Calculated properties

Ba4Sr5Zn2 [P2/m] / r²SCAN / density: 3.24 g/cm³
hcp Tm [P63/mmc] / r²SCAN / colour CIELAB (L*): 77 / colour CIELAB (a*): -3 / colour CIELAB (b*): -1 / colour CIELAB (C*): 3
CsLuMo2O8 [P-3m1] / r²SCAN / electrons per atom (filled shells, Mo 4d): 3.4 / band centre from the valence band top (filled shells, Mo 4d): -3.25 eV / electrons per atom (filled shells, O 2p): 4.8 / band centre from the valence band top (filled shells, O 2p): -1.56 eV
La2Fe3Co [R-3m] / r²SCAN / energy of formation: 0.2 eV/atom
Mn2Rh3Sb [P-3m1] / r²SCAN / energy of formation: -0.5 eV/atom
Ti2Cr [I4/mmm] / r²SCAN / nearest neighbours (Ti–Cr): 2.77 Å
Ta4Nb4Ru [I4/mmm] / r²SCAN / resistivity times mean free path along worst axis: 12.0 ×10⁻¹⁶ Ω m²
CuTeSe4 [P2/c] / r²SCAN+rVV10 / bulk modulus: 35 GPa
OsSi4As4 [P1] / r²SCAN / hole mass (at 20° from [1−11]): 0.64 m_e / hole mass (at 8° from [111]): 1.2 m_e / hole mass (at 20° from [10−1]): 1.7 m_e
Nb2NiSi2 [C2/m] / r²SCAN / plasma frequency: 2.10 eV / rms Fermi velocity: 3.94 ×10⁵ m/s / resistivity times mean free path: 45.2 ×10⁻¹⁶ Ω m² / lowest plasma frequency: 2.01 eV / highest plasma frequency: 2.21 eV / resistivity times mean free path along best axis: 42.9 ×10⁻¹⁶ Ω m²
Ca2Pd3Al [R-3m] / r²SCAN / plasma frequency: 4.45 eV / rms Fermi velocity: 5.94 ×10⁵ m/s / resistivity times mean free path: 15.7 ×10⁻¹⁶ Ω m² / lowest plasma frequency: 3.85 eV / highest plasma frequency: 5.45 eV / resistivity times mean free path along best axis: 11.2 ×10⁻¹⁶ Ω m²
BaSrSn3 [Cmcm] / r²SCAN / resistivity times mean free path along worst axis: 104 ×10⁻¹⁶ Ω m²
C8H24Ge4MnN2S10 [I-4] / r²SCAN+rVV10 / electrons per atom (filled shells, N 2p): 2.3 / band centre from the valence band top (filled shells, N 2p): -7.32 eV / electrons per atom (filled shells, H 1s): 0.6 / band centre from the valence band top (filled shells, H 1s): -6.43 eV / electrons per atom (filled shells, Mn 3d): 5.3 / band centre from the valence band top (filled shells, Mn 3d): -2.25 eV
Co6Ga5 [C2/m] / r²SCAN / net moment: 0.7 μB/atom
C10H12CdN4O4 [P-1] / r²SCAN+rVV10 / energy of formation: -0.3 eV/atom
Zr2Ni7 [C2/m] / r²SCAN / elastic constant (C11): 327 GPa / elastic constant (C12): 153 GPa / elastic constant (C13): 117 GPa / elastic constant (C22): 318 GPa / elastic constant (C23): 124 GPa / elastic constant (C33): 344 GPa
Cm(CO3)F [P-62m] / r²SCAN / hole mass (along c): 1.3 m_e
Ca2Pd4Sn3Ge [P-4m2] / r²SCAN / unscreened plasma energy of free electrons: 5.23 eV / least unscreened plasma energy over polarisations: 3.56 eV / lowest plasmon: 12.28 eV / plasmonic quality −ε1/ε2 at 633 nm: 1.3 / sunlight absorbed by an opaque piece: 29 % / daylight through a 10 nm film: 47 %
CaNiP2O7 [P-1] / r²SCAN+U / bulk modulus: 87 GPa
BiTa2O6F [Imma] / r²SCAN+SOC / valence spin splitting: 0.00 meV / valence spin splitting coefficient α: 0.00 eV Å / conduction spin splitting: 0.00 meV / conduction spin splitting coefficient α: 0.00 eV Å
Au2PdAl [Fmmm] / r²SCAN / plasma frequency: 5.53 eV / rms Fermi velocity: 8.03 ×10⁵ m/s / resistivity times mean free path: 13.7 ×10⁻¹⁶ Ω m² / lowest plasma frequency: 4.91 eV / highest plasma frequency: 6.43 eV / resistivity times mean free path along best axis: 11.0 ×10⁻¹⁶ Ω m²
MgZn2Br6·6H2O [Immm] / r²SCAN+rVV10 / electrons per atom (filled shells, Zn 3d): 10 / band centre from the valence band top (filled shells, Zn 3d): -5.20 eV / electrons per atom (filled shells, O 2p): 5.1 / band centre from the valence band top (filled shells, O 2p): -4.09 eV / electrons per atom (filled shells, H 1s): 0.4 / band centre from the valence band top (filled shells, H 1s): -6.90 eV
Na3LiZnTeO6 [C2] / r²SCAN / mean Bader charge (Na): 0.87 e / mean Bader charge (Li): 0.90 e / mean Bader charge (Zn): 1.33 e / mean Bader charge (Te): 3.35 e / mean Bader charge (O): -1.36 e
Rb3Na2RhF9 [P-3m1] / r²SCAN / electrons per atom (filled shells, Rb 4p): 6.0 / band centre from the valence band top (filled shells, Rb 4p): -7.98 eV / electrons per atom (filled shells, Rh 4d): 6.6 / band centre from the valence band top (filled shells, Rh 4d): -3.54 eV / electrons per atom (filled shells, F 2p): 5.7 / band centre from the valence band top (filled shells, F 2p): -2.62 eV